Computed values

| Formula | Case | Method | Remark | Interlayer binding energy (per interface) [meV/Å²] |
|---|---|---|---|---|
| 6-layer WS2 film with layer sequence AbA BcB AbA BcB CaC AbA (anion sites in capitals, lettered from the bottom) | bottom-up stacking notation, uppercase anions | optB86b-vdW | not checked against measurements; this method probably binds layers somewhat too strongly | 25.14 |